Calculated properties

When Ag interstitial migration in CaF2 (Fm-3m) (fluorite-type, neutral charge state, unpaired electrons: 1) is calculated with r2SCAN, the energy barrier for three-dimensional migration is 0.96 eV. When migration of the O vacancy in In2O3 (bixbyite, 2+ charge state) is calculated with RPA+ on r2SCAN's orbitals (remark: not checked against measurements), the migration barrier for the third-shortest hop (2.96 Å) is 0.50 eV. When In interstitial migration in Y2O3 (Ia-3) (bixbyite, 1+ charge state) is calculated with HSE06, the energy barrier for three-dimensional migration is 1.02 eV. We ran RPA+ on r2SCAN's orbitals on Mo interstitial migration in Al2O3 (corundum, 3+ charge state, unpaired electrons: 3) (remark: 1 of the search's elastic bands or relaxations gave no result, which could hide a lower path; this method missed its lab check) and found that its migration energy barrier in the [0 0 1] direction is 3.85 eV. When migration of the Ca vacancy in CaLa2B10O19 (C2) (ion charge: 2, path: the easiest) is calculated with HSE06 on a learned potential's paths, the barrier height for migration is 3.23 eV. We ran HSE06 on Ge interstitial migration in ZnSe (2+ charge state) (remark: this method missed its lab check) and found that its migration barrier in all three dimensions is 0.86 eV. We ran HSE06 on a learned potential's paths on migration of the Ca vacancy in Ca2MnSbO6 (P21/m) (ion charge: 2, path: the easiest) and found that its barrier height for migration is 2.38 eV. We ran HSE06 on Ru interstitial migration in C (diamond-cubic, neutral charge state, unpaired electrons: 2) (remark: If the spin changes on the way, to 0 unpaired electrons, the barrier in r2SCAN could be as low as 4.01 eV; If the spin changes on the way, to 0 unpaired electrons, the barrier in HSE06 could be as low as 3.85 eV; r2SCAN's value in the smaller cell, where this and the later corrections are taken, differs from the larger cell's by 0.27 eV) and found that its migration barrier in all three dimensions is 4.27 eV. When C interstitial migration in GaSb (neutral charge state) is calculated with r2SCAN, the migration barrier in all three dimensions is 0.38 eV. When Mo interstitial migration in TiO2 (I41/amd) (anatase, 4+ charge state) is calculated with r2SCAN (remark: If the spin changes on the way, to 2 unpaired electrons, the barrier in r2SCAN could be as low as 1.45 eV; If the spin changes on the way, to 2 unpaired electrons, the barrier in HSE06 could be as low as 1.45 eV), the energy barrier for three-dimensional migration is 1.78 eV. We ran r2SCAN on As interstitial migration in HfSiO4 (I41/amd) (zircon-type, 1- charge state) and found that its energy barrier for migration along [0 0 1] is 0.70 eV and its upper bound on the 3D migration barrier is 1.30 eV. We ran r2SCAN on a learned potential's paths on migration of the O vacancy in Ba5Ta4O15 (P-3m1) (ion charge: -2, path: the easiest) and found that its barrier height for migration is 1.43 eV. We ran r2SCAN on migration of the O_C–v_C pair in SiC (4H, neutral charge state) (remark: this method missed its lab check) and found that its diffusion barrier in the (0 0 1) plane is 3.25 eV. When migration of the In_Co–v_Co pair in CoSi2 (Fm-3m) (fluorite-type) is calculated with r2SCAN, the energy barrier for three-dimensional migration is 3.21 eV. When Ba migration by the interstitial mechanism in BaZrWO6 (P-31c) (charge: 2, path: the easiest) is calculated with r2SCAN on a learned potential's paths, the barrier height for migration is 0.65 eV. When Si interstitial migration in C49 ZrSi2 (path: the easiest) is calculated with r2SCAN on a learned potential's paths, the barrier height for migration is 0.84 eV. We ran RPA+ on r2SCAN's orbitals on migration of the H vacancy in LiH (rock-salt, 1+ charge state) and found that its 1NN hop barrier (d = 2.83 Å) is 0.56 eV. We ran RPA+ on HSE06's orbitals on migration of the K vacancy in KH (rock-salt, 1- charge state) and found that its 1NN hop barrier (d = 4.00 Å) is 0.50 eV. We ran r2SCAN on Sb interstitial migration in InP (3+ charge state) and found that its energy barrier for three-dimensional migration is 0.83 eV. We ran r2SCAN on S interstitial migration in HfO2 (polar orthorhombic, 2+ charge state) (remark: this method missed its lab check) and found that its migration energy barrier in the [0 0 1] direction is 1.12 eV. We ran CCSD(T) embedded in RPA+ on S interstitial migration in Ga2O3 (β-phase, neutral charge state) (remark: this method missed its lab check) and found that its migration energy barrier in the [0 1 0] direction is 0.43 eV. When Ge migration by the vacancy mechanism in GaAs (zinc-blende, on Ga's site, paired with a vacancy of Ga, charge -2) is calculated with HSE06 (remark: this method missed its lab check), the migration barrier in all three dimensions is 2.38 eV. We ran HSE06 on a learned potential's paths on migration of the Sc vacancy in half-Heusler ScPdSb (path: the easiest) and found that its barrier height for migration is 2.08 eV. When Mg migration by the interstitial mechanism in MgFe2PdO6 (R3) (charge: 2, path: the easiest) is calculated with r2SCAN+U on a learned potential's paths, the barrier height for migration is 2.27 eV.